According to ωB97M-V/SMD//B3LYP-D4, the intermediate species in In–Sb bond rupture through attack of OH⁻ on InCl2(H2O)-SbH2 (a molecular model of InSb) in aqueous medium (3 further explicit waters, etchant at 1 mol/L, hydrolysis; at this point: with the bond broken and no new group other than water on the metal) has a Wiberg bond order (WBO) of the indium–antimony bond to the leaving group of 0.05, a net atomic charge of the indium centre from intrinsic atomic orbitals of 1.31 e and a leaving-antimony IAO charge of -0.52 e.
According to ωB97M-V/SMD//B3LYP-D4, TS2 for aqueous In–Sb hydrolysis of InCl2(H2O)-SbH2 (InSb cluster model) by H2O (3 further explicit waters, in pure water, hydrolysis; at this point: In-Sb breaks) has a Wiberg bond order (WBO) of the indium–antimony bond to the leaving group of 0.22, a net atomic charge of the indium centre from intrinsic atomic orbitals of 1.26 e and a leaving-antimony IAO charge of 0.41 e.